According to DFT (PBEsol), Zn6SSe4Te in P3m1 has an electron effective mass of 0.09 electron masses.
According to PET-MAD-S 1.6 (machine-learned potential), NiCu3 in I4/mmm (uniaxially strained by -2% along [100]) has a volume of 11.1 Å³ per atom.
At the DFT (PBEsol) level, Si3Ge2Sn in Imm2 shows a shear modulus (Hill average) of 46.89 GPa, a Young's modulus (Hill average) of 116.0 GPa, a Poisson's ratio (Hill average) of 0.236, a Vickers hardness (empirical estimate) of 7.080 GPa, a longitudinal speed of sound in a polycrystal of 5.696 km/s and a transverse speed of sound in a polycrystal of 3.346 km/s.
At the HSE06@PBE level, B5AlN6 in R3 (+2% uniaxial strain along [0001]) shows a computed band gap of 6.60 eV.
According to DFT (LDA), tetragonal SiS2 in I-42d ((001) plane strained biaxially by -0.75%) has a strain normal to the (001) plane of 0.907 %.
According to DFT (r2SCAN), WV2TaO8 in Cmm2 (remark: not the ground state) has a computed band gap of 0.00 eV.
According to WC, GeSiO4 in P21 has a computed band gap of 4.53 eV.
At the HSE03 level, ZnBaPF in P4/nmm shows a computed smallest direct gap of 1.064 eV.